Calculated properties

With r2SCAN meta-GGA, we obtain for Ge2Si (Imma) a bulk modulus B0 of 80 GPa.
Calculations on Gd2Pt (Pnma) with r2SCAN meta-GGA yield a bulk modulus B0 of 71 GPa.
Calculations on Hf2TaC3 (Immm) with r2SCAN meta-GGA yield a bulk modulus B0 of 278 GPa.
With r2SCAN meta-GGA, we obtain for thorium ditelluride (P-3m1) a bulk modulus B0 of 14 GPa.
With r2SCAN+U, we obtain for Ca2MgFe(CO3)4 (P-1) a bulk modulus B0 of 100 GPa.
With r2SCAN meta-GGA, we obtain for Ho4PtTl (F-43m) a bulk modulus B0 of 69 GPa.
Calculations on Li2ScHfN3 (P2/m) with r2SCAN meta-GGA yield a bulk modulus B0 of 159 GPa.
Calculations on CaPdIn2 (Cmcm) with r2SCAN meta-GGA yield a bulk modulus B0 of 67 GPa.
Calculations on NaFeAs2O7 (P-1) with r2SCAN+U yield a bulk modulus B0 of 42 GPa.
Calculations on Hf4P2N3 (R-3m) with r2SCAN meta-GGA yield a bulk modulus B0 of 199 GPa.
Calculations on Mg12Zn3AlSe16 (R3m) with r2SCAN meta-GGA yield a bulk modulus B0 of 50 GPa.
With r2SCAN meta-GGA, we obtain for RhPdIn2 (Fm-3m) a bulk modulus B0 of 152 GPa.